Computed values

| crystal | space group | theory | remark | top optical phonon [cm-1] |
|---|---|---|---|---|
| Hg3S2Se | R3m, #160 | Stillinger-Weber (force field) | without LO-TO splitting | 343 |